Sn₂AuZr (P4/mmm), on the lattice of ZrAuGe2 by HSE06 → electronic DOS in a window of about ±0.2 eV centered on the Fermi energy 0.337 states/eV per atom
Ca3SnGe2Te6 (P1) by PBEsol → crystallographic density Dx 5.293 g/cm³, average nearest-neighbor distance 2.934 Å, unit-cell parameter a 6.226 Å, unit-cell parameter b 7.594 Å, c 8.741 Å, average bond length from Ge to its 3 closest atoms 2.851 Å
Tl2VF6 (Fm-3m), +1.6% uniaxial strain along [111], other dimensions held by r²SCAN (remark: doubtful: the cells may be in different spin or electronic states, so their differences needn't come from the stated change) → frequency of the lowest Γ-point optical mode (negative values denote imaginary frequencies) -966.4 cm^-1
Na₄Fr₄Te₃Se (I4mm) by r²SCAN → calculated electronic band gap 2.2 eV
Ga₅P₂As₂Sb (R3m), +0.5% biaxial strain in the (10-10) plane by r²SCAN → strain component in the direction normal to (101̄0) -0.273 %
AgHf2Ti (P4/mmm) by r²SCAN → atomic volume 20 Å^3/atom
FeCo2AlC (P4/mmm), -1% biaxial strain in the (100) plane by HSE06 (remark: doubtful: the reference from which the result counts may be unsound; without LO-TO splitting) → highest-frequency Γ mode without LO–TO splitting 835 cm^-1
TiMoN (P4/nmm) by PET-MAD-S 1.6 (machine-learned potential) → elastic stiffness c44 110.4 GPa, νH 0.271, polycrystalline longitudinal sound velocity 7.420 km s⁻¹, speed of sound (shear waves, polycrystal) 4.160 km s⁻¹, θD from the mean sound velocity 606.5 K